Within PET-OMat-S (machine-learned potential), SbGa3P3As in No. 160 is found to have an elastic constant C11 of 99.74 GPa, an elastic constant C12 of 41.19 GPa, an elastic constant C13 of 21.51 GPa, an elastic constant C33 of 96.67 GPa and an elastic constant C44 of -43.71 GPa.
Ti3Rh in No. 221 was studied in PET-OMat-S (machine-learned potential) (remark: doubtful: the cell is unstable against strain in DFT), where its elastic constant C11 equals 129.5 GPa, its elastic constant C12 equals 161.4 GPa and its elastic constant C44 equals -30.02 GPa.
Within PBEsol, MgZnCdSnSe4 in No. 82 (remark: doubtful: the cell is unstable against strain in DFT) is found to have an elastic constant C11 of 55.63 GPa, an elastic constant C12 of 42.15 GPa, an elastic constant C13 of 43.63 GPa, an elastic constant C33 of 58.42 GPa and an elastic constant C44 of -17.51 GPa.
Within PBEsol, Y2In2BN5 in R-3m (remark: doubtful: the cell is unstable against strain in DFT) is found to have an elastic constant C11 of 176.2 GPa, an elastic constant C12 of 270.9 GPa, an elastic constant C13 of 115.9 GPa, an elastic constant C33 of 298.4 GPa and an elastic constant C44 of 73.86 GPa.
SrHfF6 in No. 166 was studied in SevenNet-0 (machine-learned potential) (remark: doubtful: the cell is unstable against strain in DFT), where its elastic constant C11 equals 71.01 GPa, its elastic constant C12 equals 77.29 GPa, its elastic constant C13 equals 33.29 GPa, its elastic constant C33 equals 97.53 GPa and its elastic constant C44 equals 2.63 GPa.
LaMo2B2N in No. 139 was studied in PBEsol (remark: doubtful: the cell is unstable against strain in DFT), where its elastic constant C11 equals 238.7 GPa, its elastic constant C12 equals 262.6 GPa, its elastic constant C13 equals 93.41 GPa, its elastic constant C33 equals 459.6 GPa and its elastic constant C44 equals 96.32 GPa.
TaRu2Al in No. 119 was studied in MACE-MPA-0 (machine-learned potential) (remark: doubtful: the cell is unstable against strain in DFT), where its elastic constant C11 equals 200.6 GPa, its elastic constant C12 equals 293.0 GPa, its elastic constant C13 equals 178.9 GPa, its elastic constant C33 equals 325.6 GPa and its elastic constant C44 equals 40.08 GPa.
Within SevenNet-0 (machine-learned potential), VFeO3 in No. 146 is found to have an elastic constant C11 of 129.4 GPa, an elastic constant C12 of 137.4 GPa, an elastic constant C13 of 91.76 GPa, an elastic constant C33 of 176.2 GPa and an elastic constant C44 of 31.56 GPa.
ZrCoPtZn in F-43m was studied in MACE-MPA-0 (machine-learned potential), where its elastic constant C11 equals 151.2 GPa, its elastic constant C12 equals 176.0 GPa and its elastic constant C44 equals 70.25 GPa.
LiFe2Si in No. 225 was studied in HSE06 (remark: doubtful), where its elastic constant C11 equals 73.41 GPa, its elastic constant C12 equals 106.9 GPa and its elastic constant C44 equals 100.5 GPa.
Within PBEsol, Cd2Be2STe3 in No. 156 (remark: doubtful: the cell is unstable against strain in DFT) is found to have an elastic constant C11 of 45.24 GPa, an elastic constant C12 of 57.04 GPa, an elastic constant C13 of 33.47 GPa, an elastic constant C33 of 120.7 GPa and an elastic constant C44 of 13.85 GPa.
Ba2Pt2Zn in No. 166 was studied in SevenNet-0 (machine-learned potential), where its elastic constant C11 equals 71.52 GPa, its elastic constant C12 equals 35.00 GPa, its elastic constant C13 equals 0.01 GPa, its elastic constant C33 equals 0.02 GPa and its elastic constant C44 equals 0.00 GPa.
Au2AgPdIn2 in P-4m2 was studied in PET-OMat-S (machine-learned potential), where its elastic constant C11 equals 73.71 GPa, its elastic constant C12 equals 83.23 GPa, its elastic constant C13 equals 73.74 GPa, its elastic constant C33 equals 93.73 GPa and its elastic constant C44 equals 18.31 GPa.
Within PET-MAD-S 1.6 (machine-learned potential), In3Zn2Sn in No. 123 is found to have an elastic constant C11 of 63.26 GPa, an elastic constant C12 of 43.92 GPa, an elastic constant C13 of 43.71 GPa, an elastic constant C33 of 52.08 GPa and an elastic constant C44 of -2.62 GPa.
Within PBEsol, BeCd6SeTe6 in No. 160 (remark: doubtful: the cell is unstable against strain in DFT) is found to have an elastic constant C11 of -16.72 GPa, an elastic constant C12 of 110.7 GPa, an elastic constant C13 of 30.99 GPa, an elastic constant C33 of 78.80 GPa and an elastic constant C44 of 10.17 GPa.
Within PET-OMAD-S (machine-learned potential), SbAsO4 in No. 88 is found to have an elastic constant C11 of 175.2 GPa, an elastic constant C12 of 177.5 GPa, an elastic constant C13 of 94.25 GPa, an elastic constant C33 of 171.8 GPa and an elastic constant C44 of -63.39 GPa.